formula & system & functional & entropy at 298 K and 1 bar relative to the separated reactants [J/(mol K)] & Al-C distance (additional bond between the two reactants) [Å] & Al-C Mayer bond order (additional bond between the two reactants) & total Hirshfeld charge on the first reactant's atoms [e] & net spin population on the first reactant's atoms \\
\hline
prereactive complex in the gas-phase abstraction reaction of Al(CH$_3$)$_2$Cl with CF$_3$ forming Al(CH$_2$)(CH$_3$)Cl and CHF$_3$ & doublet & ωB97X-D3(BJ) & -146.6 & 2.62 & 0.18 & -0.15 & 0.15 \\